the reaction MoH2(EtCp)2* → MoH2(EtCp)* + (EtCp)* on Mo(110)
functional: RPBE//rev-vdW-DF2
remark: it probably has a faster way to split
activation energy (Ea) relative to the adsorbed reactant state: 0.42 eV
TS energy vs. gas-phase reactant: -1.75 eV

the reaction Rh(acac)3* → Rh(acac)2* + acac* on Rh(111) precovered with 5.1 O per nm², 1.57 nm² cell, acac: acetylacetonate
functional: rev-vdW-DF2
remark: this method missed its lab check on clean surfaces' barriers; DFT didn't follow the whole path
activation energy (Ea) relative to the adsorbed reactant state: 1.13 eV

reaction Ru(EtCp)2* → Ru(cyclo[C(CHCH3)CHCHCHCH])(EtCp)* + H* on Ru(0001) precovered with 5.0 H per nm², supercell area of 1.59 nm²
functional: rev-vdW-DF2
remark: this method missed its lab check on clean surfaces' barriers; the search may have missed a lower arrangement of the layer
activation energy (Ea) relative to the adsorbed reactant state: 0.48 eV
ΔETS relative to the clean surface (gas-phase reference for both): 0.11 eV

the reaction cyclo[CCCH2CHCCCHCH2]* → CCHCH2CCCH2CHC* on Ir(211)
functional: RPBE//rev-vdW-DF2
activation energy (Ea) relative to the adsorbed reactant state: 0.93 eV